{"compound": "rhombohedral Y₂ScTiO₆", "space_group": "#148", "method": "GW (G0W0 from HSE06)", "photon energy at which the absorption coefficient reaches 10 μm⁻¹ [eV]": 3.157, "589 nm reflectivity [%]": 12.97, "index of refraction at 589 nm": 2.125, "extinction coefficient κ (λ = 589 nm)": 0.000, "index of refraction at 193 nm": 2.244, "extinction coefficient κ (λ = 193 nm)": 0.057}
{"compound": "trigonal CsGeO₆Cl", "space_group": "#149", "system": "+1.6% uniaxial strain parallel to [112̄0]", "method": "optB88-vdW", "remark": "doubtful", "directionally averaged hole effective mass (harmonic mean) [m₀]": 5.834}
{"compound": "hexagonal Ti₄InAs₃", "space_group": "#194", "method": "MACE-MPA-0 (machine-learned potential)", "B0 [GPa]": 98}
{"compound": "tetragonal Ti₃Cu₄", "space_group": "#139", "system": "+2.4% biaxial strain parallel to (001)", "method": "EAM (force field)", "strain energy Es [meV per atom]": 3.573, "⟨σ∥⟩ (tension positive) [GPa]": 1.713}
{"compound": "Zr5C4O", "space_group": "Immm", "method": "SevenNet-0 (machine-learned potential)", "Hill-averaged shear modulus GH [GPa]": 127.9, "isotropic Young's modulus in the Voigt–Reuss–Hill (VRH) scheme [GPa]": 323.7, "polycrystalline Poisson's ratio ν (Hill average)": 0.266, "longitudinal wave speed cL in a polycrystal [km s⁻¹]": 7.781, "shear sound speed (polycrystalline) [km s⁻¹]": 4.395, "Debye temperature derived from elastic moduli [K]": 618.2}
{"compound": "orthorhombic Ga₂AlP₂As", "space_group": "#25", "method": "DFT-PBEsol", "effective mass of electrons [m₀]": 0.32}
{"compound": "ZrCoZn5", "space_group": "P4/mmm", "method": "MACE-MPA-0 (machine-learned potential)", "Hill-averaged shear modulus GH [GPa]": 44.99, "isotropic Young's modulus in the Voigt–Reuss–Hill (VRH) scheme [GPa]": 116.7, "elastic constant C11 [GPa]": 154.7, "elastic constant C12 [GPa]": 49.25, "elastic constant C13 [GPa]": 82.26, "elastic constant C33 [GPa]": 127.5}
{"compound": "tetragonal PbSnZnS₃", "space_group": "#107", "method": "DFT (LDA)", "calculated energy gap [eV]": 0.00}
{"compound": "orthorhombic TaWCo₆", "space_group": "#25", "method": "rev-vdW-DF2", "magnetic moment [Bohr magnetons per atom]": 0.30}
{"compound": "tetragonal Pt₄Ni₃PdAu₄In₄", "space_group": "#107", "method": "DFT-r2SCAN", "E_f [eV atom⁻¹]": -0.18}
{"compound": "trigonal HfZr₂S₆", "space_group": "#162", "system": "cell parameters taken from HfTi₂S₆", "method": "MACE-MPA-0+D3(BJ) (machine-learned potential)", "Hill-averaged shear modulus GH [GPa]": 20.56, "isotropic Young's modulus in the Voigt–Reuss–Hill (VRH) scheme [GPa]": 56.12, "elastic constant C11 [GPa]": 194.9, "elastic constant C12 [GPa]": 61.19, "elastic constant C13 [GPa]": 23.95, "elastic constant C33 [GPa]": 83.43}
{"compound": "orthorhombic MnFe₈Pd₃", "space_group": "#47", "method": "DFT-r2SCAN", "longitudinal wave speed cL in a polycrystal [km s⁻¹]": 5.378, "shear sound speed (polycrystalline) [km s⁻¹]": 2.722, "Debye temperature derived from elastic moduli [K]": 384.9}
{"compound": "tetragonal MoPd₄", "space_group": "#87", "system": "+1% biaxial strain parallel to (001)", "method": "MACE-MPA-0 (machine-learned potential)", "strain energy Es [meV per atom]": 1.773, "⟨σ∥⟩ (tension positive) [GPa]": 1.816}
{"compound": "rutile-type TaO₂", "system": "+0.75% uniaxial strain parallel to [100]", "method": "LAK", "average DOS within approximately ±0.2 eV of the Fermi level [states/eV per atom]": 0.343}
{"compound": "Co4PtNi", "space_group": "P-6m2", "method": "DFT-PBEsol", "shear sound speed (polycrystalline) [km s⁻¹]": 3.142, "Debye temperature derived from elastic moduli [K]": 462.9}
{"compound": "rhombohedral Ta₂Mo₅", "space_group": "#166", "system": "+2% biaxial strain parallel to (101̄0)", "method": "DFT-r2SCAN", "lattice constant a [Å]": 4.471, "c [Å]": 19.81, "crystal density [g/cc]": 12.00, "avg. NN distance rNN [Å]": 2.702, "shortest Ta–neighbor distance in the first coordination shell [Å]": 2.719, "longest Ta bond length in the first coordination shell [Å]": 3.221}
{"compound": "rhombohedral Ti₃MoC₃N", "space_group": "#160", "system": "(101̄0) in-plane biaxial strain of -2.25%, no out-of-plane cell relaxation", "method": "DFT-r2SCAN", "calculated energy gap [eV]": 0.00}
{"compound": "tetragonal ScCrFe₂C", "space_group": "#123", "method": "PET-OMat-S (machine-learned potential)", "V/N [Å3/atom]": 11.7}
{"compound": "trigonal CrMo₃C₂N₂", "space_group": "#156", "method": "TASK", "average DOS within approximately ±0.2 eV of the Fermi level [states/eV per atom]": 0.356}
{"compound": "tetragonal Au₅Pd", "space_group": "#123", "method": "DFT-HSE06", "average DOS within approximately ±0.2 eV of the Fermi level [states/eV per atom]": 0.230}
{"compound": "chalcopyrite CuGaS₂", "system": "uniaxial strain ∥ [100]: +1.5%, transverse dimensions constant", "method": "DFT-HSE06", "remark": "doubtful: two programs disagree under PBEsol", "strain energy Es [meV per atom]": 1.226}
{"compound": "monoclinic Al₂Se₃S₂", "space_group": "#8", "method": "DFT-PBEsol", "directionally averaged hole effective mass (harmonic mean) [m₀]": 2.633}
{"compound": "C14H12CoN2O10", "space_group": "P-1", "system": "at 8 GPa", "method": "SCAN", "maximum spin magnetic moment on a single atom [Bohr magnetons]": 0.000}
{"compound": "V2Nb2S5Se3", "space_group": "Pm", "method": "rev-vdW-DF2", "magnetic moment [Bohr magnetons per atom]": 0.14}